Calculated properties

Calculations on a 2D sheet of ReWSeS₃ with PBEsol yield a density of electronic states g(E) within roughly 0.4 eV on either side of the Fermi level of 0.386 states/eV per atom.
With r²SCAN, we obtain for a tetragonal Cu₄Pt₅(110) slab [I4/mmm, No. 139] (t_film = 11.4 Å) a density of electronic states g(E) within roughly 0.2 eV on either side of the Fermi level of 0.891 states/eV per atom.
Calculations on the (001) surface of Rh2WO6 [P42/mnm] (4.5 Å film) with HSE06 yield a theoretical electronic band gap of 1.40 eV.
Calculations on cubic ordered Mn₃Si₀.₇₅Ge₀.₂₅ [Pm3̄m, No. 221] with AM05 (remark: doubtful: it includes the strain energy of another functional's geometry) yield a formation energy per atom of -0.35 eV atom⁻¹.
With PBEsol, we obtain for an orthorhombic GaBiO₃(010) slab [Pmc2₁, No. 26] (t_film = 17.6 Å) a conduction band minimum below the vacuum level of 3.76 eV.
With r²SCAN, we obtain for GeSi3C3Sn [Pm] a length of lattice vector a of 5.662 Å, a unit-cell edge length b of 3.351 Å and a unit cell dimension c of 5.884 Å.
Calculations on neutral V_Pd (next to 2 Ag, 8 Pd and 2 Pt) in tetragonal AgPd₆Pt [P4/mmm, No. 123] (relative to the pure elements, supercell of 32 atoms) with r²SCAN yield a formation enthalpy of 1.22 eV.
Calculations on Ge_Se in B3 BeSe (1/27 substitution) with PBEsol0 yield a theoretical maximum gap around the Fermi energy of 1.181 eV, a total spin moment per cell of 2 Bohr magnetons and a maximum local spin moment of 0.562 Bohr magnetons. As measured, undoped BeSe (F-43m) has a band gap of 4.0 eV.
Calculations on VCr2Mn3 [P4/mmm] with r²SCAN yield an average volume per atom of 11.1 Å3/atom.
With PBEsol, we obtain for neutral V_Ga in trigonal GaBaGeH [P3m1, No. 156] (relative to the pure elements, supercell of 36 atoms) a formation enthalpy of 2.93 eV.
With PBEsol, we obtain for a monoclinic MnBSi(010) slab [P2₁/m, No. 11] (t_film = 5.7 Å) a surface energy σ of 2.74 J/m^2.
Calculations on trigonal Pt₃SnSe₈ [P3̄m1, No. 164] with r2SCAN+D3(BJ) yield a density of electronic states g(E) within roughly 0.4 eV on either side of the Fermi level of 0.137 states/eV per atom.
Calculations on Nb substituting for Zr in Zr2Br5Cl [Amm2] (1 in 8) with rVV10 yield a ΔE_sub of 2.27 eV.
With r²SCAN, we obtain for Cs_Ba in tetragonal Pt₄BaSi₄ [I4/m, No. 87] (1/4 substitution) a length of lattice vector a of 8.539 Å, a unit cell dimension c of 4.591 Å, a mean dopant-site bond length (CN = 24) of 3.766 Å and a relative change in volume per atom of 0.509 %.
Calculations on Pb_Sn (next to 3 Ge and 1 Sn) in triclinic Sn₅SiGe₆ [P1, No. 1] (1/10 substitution) with rev-vdW-DF2 (remark: doubtful: it includes the strain energy of another functional's geometry) yield a ΔE_sub of 0.52 eV.
Calculations on S substituting for Cl (site 2 of 3) in La2H2Cl3I [P3m1] (1 in 12) with HSE06+D3 yield a length of lattice vector a of 4.090 Å, a unit cell dimension c of 13.80 Å, a mean dopant-site bond length (CN = 6) of 2.917 Å and a relative change in volume per atom of 0.056 %.
With PBEsol, we obtain for a monoclinic Bi₄Sc₂Ba₃(110) slab [C2/m, No. 12] (t_film = 13.8 Å) a conduction band minimum below the vacuum level of 2.96 eV.
With r²SCAN, we obtain for a neutral Pd-on-Ag antisite (6-fold site) in Ba3Pd2Ag7 [C2/m] (36-atom cell, from the pure elements) a formation enthalpy of -0.73 eV.
With OFR2, we obtain for As_Ti in anti-CdI2-type Ti₂O [P3̄m1, No. 164] (1/18 substitution) a density of electronic states g(E) within roughly 0.4 eV on either side of the Fermi level of 0.486 states/eV per atom.
Calculations on neutral V_Ga in tetragonal Ga₂CuSc₂ [P4/mbm, No. 127] (30 atoms per supercell) with r²SCAN yield an average outward displacement of the defect's nearest neighbors of -0.023 Å and a maximum host-atom displacement of 0.475 Å.
Calculations on a CsCl-type CoSc(110) slab (t_film = 6.5 Å) with PBEsol+SOC yield a maximum local spin moment of 0.181 Bohr magnetons and a maximum on-site orbital magnetic moment (absolute value) of 0.014 Bohr magnetons.
With r²SCAN, we obtain for an orthorhombic ordered In₀.₈Ga₀.₂P₀.₈As₀.₂(010) slab [Imm2, No. 44] (t_film = 4.1 Å) a conduction band minimum below the vacuum level of 3.82 eV.
Calculations on a rhombohedral ReCsF₆(112̄0) slab [R3̄, No. 148] (t_film = 8.0 Å) with r²SCAN yield a conduction band minimum below the vacuum level of 5.52 eV.
Calculations on a rhombohedral CoAuO₂(112̄0) slab [R3̄m, No. 166] (t_film = 7.2 Å) with PBEsol (remark: doubtful) yield a surface energy σ of 1.47 J/m^2.